Simulation summary

| Compound | Case | Method | Remark | Ground-state q_Bader(I) [e] | net Bader charge of the core-ionized iodine atom, core-hole charge included [e] | Bader electrons gained by the adsorbate upon core-hole creation (overestimates the charge transfer) | Range (max − min) of I 3d5/2 shifts over like atoms in the initial-state approximation [eV] |
|---|---|---|---|---|---|---|---|
| bare Ir(111) | I atom (bonded to Ti, and to 2 Ir of the surface; one of 2 alike) of intact adsorbed TiI4, coverage 0.98 per nm² | r2SCAN on r2SCAN+rVV10 geometries | partly dissociated, with a bond stretched by over 18%; at best metastable, as a reacted form is lower | -0.15 | 0.08 | 0.86 | 0.12 |